First-principles data

| compound | system | functional | remark | d_In–Si (newly formed bond, final state) [angstrom] |
|---|---|---|---|---|
| Si(100)-(2×1), with one H on each dimer atom | reaction Si-H* + InCl3 → Si-InCl2* + HCl (ligand exchange on a hydrogen-ended surface), 1.18 nm² cell | r2SCAN+rVV10 | other bonds change too | 2.54 |